crystal; case; functional; remark; result
adsorbate-free Cu(111) surface; ordered monolayer of the phosphonic acid C12H27O3P (R-PO(OH)2 → RPO3* + H2, R = dodecyl), 3.64 molecules per nm², 1 per cell; rev-vdW-DF2; not checked against measurements; "reaction energy per molecule (from the uncoated surface and the gas, negative if favourable) -1.19 eV; reaction energy per area (from the uncoated surface and the gas, negative if favourable) -4.3 eV/nm²; work function of the uncoated surface 5.07 eV"
CH2 adsorption on Si(100)-2×1 with a single Cl on each atom of every dimer; coverage 0.85 per nm², intact; HSE06-D3//r2SCAN+rVV10; "not checked against measurements; distant slab atoms move, so it may depend on the cell's size; at best metastable, as a reacted form is lower in r2SCAN+rVV10"; adsorption energy (negative if bound) -1.86 eV
clean (100)-oriented MgO surface; W atom (bonded to 6 C, and to Mg of the surface) of intact adsorbed W(CO)6, coverage 0.71 per nm²; r2SCAN ΔSCF on r2SCAN+rVV10 geometries; "its lab check passed, but had no case like this; its calibration, in a metal, may not carry over; less sure for a transition metal in a compound"; core-level W 4f7/2 binding energy (from the vacuum level of the adsorbate-free surface, calibrated to one measured line) 35.92 eV
an N vacancy near the interface of Si4O5N2 on Si(001); 4.1 Å into the amorphous Si4O5N2 from interface 1, at a site bonded to 3 Si; TASK; "one site in one model; the defect moves or rebonds away from this site; includes a wider rearrangement of the stack; the same calculation in HSE06 missed its lab check"; transition level above valence band of Si (+1/-1) 0.94 eV